DFT results

[WC] CuPtZr4 in Cmmm, orthorhombic: D(E) averaged from about 0.2 eV below to about 0.2 eV above EF = 0.748 states/eV per atom
[MS2] AuSrSb in P-6m2, hexagonal: D(E) averaged from about 0.2 eV below to about 0.2 eV above EF = 0.277 states/eV per atom, average Fermi velocity = 4.440 10⁵ m/s
[r²SCAN] Zn2NiSr in R3m, rhombohedral: D(E) averaged from about 0.2 eV below to about 0.2 eV above EF = 0.519 states/eV per atom, average Fermi velocity = 5.761 10⁵ m/s
[HISS] OsTlOCl4 in C2/m, +1% biaxial strain in the (100) plane: D(E) averaged from about 0.2 eV below to about 0.2 eV above EF = 0.271 states/eV per atom
[r²SCAN+SOC] Cu2Al3 in P-3m1: D(E) averaged from about 0.2 eV below to about 0.2 eV above EF = 0.208 states/eV per atom
[WC] AlPt3 in P-6m2, hexagonal: D(E) averaged from about 0.2 eV below to about 0.2 eV above EF = 0.493 states/eV per atom
[PBEsol+SOC] Sc2SbSe in R3m, rhombohedral, in the Sc2SbTe lattice: D(E) averaged from about 0.2 eV below to about 0.2 eV above EF = 0.759 states/eV per atom, average Fermi velocity = 2.506 10⁵ m/s
[r²SCAN] CuMo4 in I4/m, tetragonal, in the Mo4Ag lattice: D(E) averaged from about 0.2 eV below to about 0.2 eV above EF = 0.867 states/eV per atom, orientationally averaged unscreened plasma frequency = 4.661 eV, in-plane Drude plasma frequency = 4.377 eV, free-carrier plasma energy in the c direction = 5.184 eV, directionally averaged resistivity–mean free path product = 9.448 10⁻¹⁶ Ω m², bulk resistivity × MFP, basal plane = 10.78 10⁻¹⁶ Ω m²
[r²SCAN] Hf3CN2 in Immm: D(E) averaged from about 0.2 eV below to about 0.2 eV above EF = 0.245 states/eV per atom, orientationally averaged unscreened plasma frequency = 7.188 eV, directionally averaged resistivity–mean free path product = 9.585 10⁻¹⁶ Ω m²
[GGA-PBEsol] GaLiHf2 in Fm-3m, cubic: D(E) averaged from about 0.2 eV below to about 0.2 eV above EF = 0.485 states/eV per atom, average Fermi velocity = 3.457 10⁵ m/s, polycrystalline shear modulus in the Voigt-Reuss-Hill approximation = 40.32 GPa, Young's modulus (Voigt–Reuss–Hill average) = 107.2 GPa, elastic constant C11 = 124.7 GPa, elastic constant C12 = 95.04 GPa
[rVV10] Ta3Se2 in I4/mmm: D(E) averaged from about 0.2 eV below to about 0.2 eV above EF = 0.485 states/eV per atom, polycrystalline shear modulus in the Voigt-Reuss-Hill approximation = 36.19 GPa, Young's modulus (Voigt–Reuss–Hill average) = 93.22 GPa, elastic constant C11 = 252.4 GPa, elastic constant C12 = 91.29 GPa, elastic constant C13 = 22.95 GPa
[HSE] SnPt2Rh in P4/mmm, tetragonal: D(E) averaged from about 0.2 eV below to about 0.2 eV above EF = 0.497 states/eV per atom, average Fermi velocity = 3.544 10⁵ m/s, polycrystalline shear modulus in the Voigt-Reuss-Hill approximation = 94.46 GPa, Young's modulus (Voigt–Reuss–Hill average) = 249.5 GPa, elastic constant C11 = 341.0 GPa, elastic constant C12 = 181.5 GPa